{"compound": "A-type lanthanum oxide", "system": "Co in an interstitial position", "method": "r2SCAN meta-GGA", "remark": "this charge state isn't settled", "Bader charge of the Co atom in charge state +5 [e]": 1.56, "Bader charge of the Co atom in charge state +4 [e]": 1.60, "Bader charge of the Co atom in charge state -3 [e]": -0.54}